DFT results

* methylated a-SiO2 (SiOCH model) with 2.8 Si-CH3 and 1.4 OH per nm², reaction O-H* + Ru(cymene)(chd) → O-Ru(cymene)(chd·H)* (Ru(cymene)(chd) = (1,3-cyclohexadiene)(p-cymene)ruthenium) at a full inhibitor layer of bis(dimethylamino)dimethylsilane (bound by SiMe2(NMe2)2 + H* → SiC4H12N* + C2H7N; 0.7 per nm²), cell footprint 1.45 nm²: HSE06-D3(BJ)//r²SCAN+rVV10 (remark: not checked against measurements; from a constrained structure, not a true saddle; one patch of a glass that a learned potential made; the slab may have a lower form) TS energy relative to separated reactants 1.11 eV, barrier height measured from the adsorbed state 2.04 eV, inhibitor-induced shift in transition-state energy (inhibited minus uninhibited surface, each at its best site) 1.10 eV
* WCl5 adsorbed on Ru(0001) precovered with 1 ML H in fcc hollows, not dissociated, surface concentration 0.99E14 cm-2: rev-vdW-DF2 (remark: not checked against measurements) E_ad (negative values indicate attraction to the surface) -0.54 eV
* cluster of 5 Ti atoms on the bare (0001) surface of α-Al2O3, unreacted with the surface: r²SCAN+rVV10 (remark: this method missed its lab check; a much lower form may have been missed) energy of the heaped or upright form less the flat-lying form 1.57 eV
* bare NiSi(010), in the setting Pnma, whose b is the shortest axis, surface Si atom (bonded to 4 Ni and Si, and to O of the adsorbate; 0.1 Å below the adsorbate-free surface's top heavy atom; one of 2 alike) beside intact adsorbed acetylacetone (enol), coverage 0.89 per nm²: r²SCAN ΔSCF on r²SCAN+rVV10 geometries (remark: its lab check passed, but had no case like this; the thin slab distorts; the surface is metastable, as it has a lower form) Si 2p3/2 XPS peak position on a Fermi-referenced binding-energy scale calibrated with one measured line 100.02 eV, Si 2p3/2 core-level shift with respect to the substrate line 0.46 eV, initial-state contribution to the substrate-referenced silicon 2p3/2 binding-energy shift 0.29 eV, final-state contribution to the Si 2p3/2 core-level shift relative to the substrate peak 0.17 eV
* molecule of O2 occupying an interstice of an amorphous InGaZnO4 network quenched at 3 kelvin per picosecond, in charge state 0, as molecular O2 with triplet spin and no metal–oxygen bonds: r²SCAN (remark: a learned potential made the glass) bond length d(O-O) 1.208 angstrom, ω_max of the defect (harmonic, host fixed) 1557 cm-1, average Bader charge of those O atoms -0.06 e
* the bcc Mo(110) / 7.1 N atoms per nm² / bcc W(110) junction, listed from the bottom up, strained by up to 0.3%, close-packed rows parallel: GGA-PBEsol (remark: the same calculation in r2SCAN missed its lab check; an idealized interface) minimum work of separation 4.49 J/m²
* dimerized Si(100)-(2×1) with one terminal Si-Cl bond per dimer atom, etch step (*Si)2(*SiCl)SiCl + HF(g) → (*Si)2(*SiCl)SiF + HCl(g) (HF replacing Cl), computational cell spanning 1.18 nm² in the surface plane: r²SCAN+rVV10 Si-F distance at the transition state (a bond that the reaction forms) 1.89 Å, Cl-H distance at the transition state (a bond that the reaction forms) 1.46 Å, scissile F–H bond length in the transition structure 1.24 angstrom, scissile Si–Cl bond length in the transition structure 2.45 angstrom, lower bound on the imaginary frequency of the transition state 572 cm-1
* bare W(110), reaction Mo(NMe2)4 → Mo(NMe2)3* + NMe2* (Mo(NMe2)4 = tetrakis(dimethylamido)molybdenum) at a full inhibitor layer of aniline (bound by aniline → C6H6N* + ½ H2; 2.0 per nm²), less one molecule per cell,, 1.48 nm² cell, gas at 10 Pa: transition-state theory on rev-vdW-DF2//r²SCAN+rVV10 (remark: not checked against measurements; with estimated vibrations) log10 of the net rate per site in s⁻¹ at 150 °C, ignoring competing reactions 4.2, log10 of the net rate per site in s⁻¹ at 250 °C, ignoring competing reactions 4.1, log10 of the net rate per site in s⁻¹ at 350 °C, ignoring competing reactions 4.1